DFT results

Crystal; Space group; Method; ρ [g/cm³]; Energy relative to competing phases [meV per atom]; Cohesive energy of the solid [eV/atom]; lab value
NbS3-I; P-1; r2SCAN meta-GGA; 3.92; 17; 4.75; density 4.143 g/cm³ (distorted ZrSe3 type)